Computed values

Formula  Space group  System  Method  Density of states within about 0.4 eV of the Fermi level [states/eV per atom]
Ti3AuN  Cmcm  phosphorus dopant on a nitrogen site, 1 out of 6  MS0  0.689